Crystal, Symmetry, Theory, Spectral extent of optical hyperbolicity [eV], Mean imaginary part of the interband dielectric function from 800 to 2500 nm
orthorhombic Hf1 Sc1 Zn6, Amm2, DFT (r2SCAN), 0.00, 36
rhombohedral Au4 Ga2 La1 Mg1, R-3m, DFT (r2SCAN), 0.00, 49
monoclinic Au1 In1 Mg3, C2/m, DFT (r2SCAN), 0.00, 39
monoclinic N6 Sc5 Ti1, C2/m, DFT (r2SCAN), 0.00, 0.99